## O-deficient site (V_O) with added F close to the a-SiO2/a-InGaZnO4 interface, 5.6 Å into the a-SiO2 from interface 1
HISS results
remark: one site in one model; shallow levels aren't counted
stable charge state q for any EF in the a-InGaZnO4 gap: 1 e